Calculated properties

interstitial H near the interface of HfO2 on In-terminated InP(001), 6.2 Å into the InP from interface 2, the lower cation-terminated (001) face of InP against HfO2, bonded to 1 P at charge +1, bonded to 1 In at charge -1, Fermi level at the VBM of InP, against H2 molecules / HISS (remark: one site in one model; its depth differs with its charge; not checked against measurements) / formation energy (q = +1) -0.20 eV / formation energy (q = -1) 2.91 eV
Si replacing C near the SiO2/4H-SiC interfaces on both polar faces (model 3), 6.4 Å into the 4H-SiC from interface 1, the Si face, (0001), of 4H-SiC against SiO2, at a site bonded to 4 Si, Fermi level at the VBM of 4H-SiC, against Si and graphite / HISS (remark: one site in one model; not checked against measurements) / formation energy (q = +2) 3.87 eV / formation energy (q = +1) 3.72 eV / formation energy (q = 0) 4.24 eV
H_i in a-In-Hf-Zn-O (In:Hf:Zn = 3:1:2), averaged over 3 sites with the hydroxyl O coordinated by 1 In and 2 Zn, E_F at the CBM, referenced to ½H2 / HSE06 (remark: a learned potential made the glass; not checked against measurements) / defect formation energy, q = +1 -0.45 eV
Cp adsorbed on Ir(111) precovered with 3.9 N per nm², simulation cell of 1.03 nm² in the surface plane / optB88-vdW//rev-vdW-DF2 (remark: the same calculation in rev-vdW-DF2 missed its lab check on clean surfaces) / formation energy relative to CH4(g) and H2(g) 4.21 eV / E_ads − E_ads(clean surface), positive if weaker 0.41 eV
SiH2Cl adsorbed on Si-terminated CoSi2(111) precovered with 5.4 Co per nm², 1.12 nm² cell / r2SCAN+rVV10//rev-vdW-DF2 (remark: the same calculation in rev-vdW-DF2 missed its lab check on clean surfaces; may include the slab's own magnetism) / reaction energy to form it from the gases SiH4, HCl and H2 -3.34 eV / E_ads − E_ads(clean surface), positive if weaker -1.45 eV
Ge interstitial near the interface between HfO2/SiO2 and Si0.75Ge0.25(001) strained to Si, 1.4 Å into the amorphous SiO2 from interface 4, the lower (001) face of Si0.75Ge0.25 against SiO2, bonded to 3 O at charge +2, bonded to 1 H + 1 O + 2 Si at charge 0, Fermi level at the VBM of Si0.75Ge0.25, against Ge / HISS (remark: one site in one model; its depth differs with its charge; not checked against measurements) / formation energy (q = +1) 2.68 eV
interstitial H near the amorphous SiO2/β-Ga2O3(-201) interface, 5.2 Å into the β-Ga2O3 from interface 2, bonded to 1 O at charge +1, bonded to 2 Ga at charge -1, Fermi level at the VBM of β-Ga2O3, against H2 molecules / HISS (remark: one site in one model; not checked against measurements) / formation energy (q = -1) 5.86 eV
Al(CH3) surface species on a Ni2Al3(10-11) slab with aluminum termination / rev-vdW-DF2 (remark: this method missed its lab check) / energy of formation from Al(s), CH4(g) and H2(g) -0.04 eV
Al(CH3)* on Al/Rh-terminated RhAl(110) precovered with 4.0 Cl*/nm², simulation cell of 1.01 nm² in the surface plane / optB88-vdW//rev-vdW-DF2 (remark: the same calculation in rev-vdW-DF2 missed its lab check on clean surfaces) / energy of formation from Al(s), CH4(g) and H2(g) -1.03 eV / E_ads − E_ads(clean surface), positive if weaker 0.00 eV
cyclo[C(CH2CH3)CH2CH2CH2CH2] adsorbed on Al/Ru-terminated RuAl(110) / rev-vdW-DF2 (remark: this method missed its lab check; some starts fell apart, so it may be short-lived) / formation energy relative to CH4(g) and H2(g) 4.50 eV
H_i near the interfaces of the Hf0.5Zr0.5O2/SiO2/Si(001) stack, 0.7 Å into the amorphous SiO2 from interface 1, the upper (001) face of Si against SiO2, bonded to 2 Si at charge +1, bonded to 1 Si at charge -1, Fermi level at the VBM of Si, against H2 molecules / r2SCAN (remark: one site in one model; its depth differs with its charge; not checked against measurements) / formation energy (q = +1) 0.72 eV
substitutional N on an O site near the amorphous Al2O3/amorphous InGa3Zn2O8 interface, 6.3 Å into the amorphous InGa3Zn2O8 from interface 1, at a site bonded to 1 Ga + 2 In + 1 Zn, Fermi level at the VBM of amorphous InGa3Zn2O8, against N2 molecules and O2 molecules / HISS (remark: one site in one model; not checked against measurements) / formation energy (q = 0) 4.95 eV / formation energy (q = -1) 7.44 eV